Calculated properties

Q: What does r2SCAN+rVV10 give for Nb3WS7Te in Pm, No. 6 (at 1.5 GPa)?
A: The longest distance from S to its first shell of neighbours is 2.488 Å and the change in volume is -3.212 %.

Q: What does HSE06+D3 give for C3H5NS2 in P-1, No. 2 (at 4.5 GPa)?
A: The longest distance from S to its first shell of neighbours is 1.794 Å and the change in volume is -19.53 %.

Q: What does r2SCAN+D3(BJ) give for ReHf2S3Se3 in Cm, No. 8 (biaxially strained by +1% in the (001) plane)?
A: The longest distance from S to its first shell of neighbours is 2.605 Å and the strain normal to the (001) plane is -0.357 %.

Q: What does HSE06+D3 give for sulfur dioxide (SO2) in Aea2, No. 41 (+2% uniaxial strain parallel to [010])?
A: The longest distance from S to its first shell of neighbours is 1.423 Å and the mean transverse strain is -0.483 %.

Task: estimate the r2SCAN+D3(BJ) result for C7H9NO6S in P-1, No. 2 (at 1 GPa).
Answer: longest distance from S to its first shell of neighbours 1.570 Å and change in volume -4.251 %

Task: estimate the DFT (r2SCAN) result for TiSn3S6Se2 in C2 (-0.8% biaxial strain in the (100) plane).
Answer: longest distance from S to its first shell of neighbours 2.628 Å and strain normal to the (100) plane 0.755 %

Task: estimate the HSE06+D3 result for triclinic tetrathiafulvalene (C6H4S4) (at 1.5 GPa).
Answer: longest distance from S to its first shell of neighbours 1.744 Å and change in volume -11.14 %

Q: What does r2SCAN+D3(BJ) give for C5H4N2O3S2 in P-1, No. 2 (biaxially strained by -2.4% in the (001) plane)?
A: The longest distance from S to its first shell of neighbours is 1.755 Å.